Computed values

V4TaCN4 (P3m1, trigonal) by mBEEF → DOS near E_F (about ±0.2 eV) 0.408 states/eV per atom
Tl2VF6 (Fm-3m) by optB88-vdW → calculated energy band gap 0.00 eV
NbGaBa2O6 (Fm-3m, cubic) by DFT (PBEsol) → Hill-averaged shear modulus G_H 89.84 GPa, Young's modulus E in the Hill approximation 228.5 GPa, C11 255.7 GPa, C12 122.1 GPa, C44 109.5 GPa
PtHfSe3Te (P3m1, trigonal), (0001) biaxial strain, ε = +1.5% by optB88-vdW → calculated energy band gap 0.00 eV